First-principles data

formula  case  method  remark  isotropic ²³Na HFCC [MHz]  anisotropic ²³Na hyperfine constant b (A∥ = a + 2b) [MHz]
rock-salt MgO  complex of a sodium-for-magnesium substitution and a magnesium vacancy (Na_Mg–V_Mg), charge 0, spin 3/2, about Cs symmetry, nucleus: Na with 6 O at 2.21 to 2.25 Å, part of the defect, 2.25 Å from the atom with the most spin  DD-PBE0 on HSE06 geometries  the isotropic part lacks core polarization  -1.92  -0.57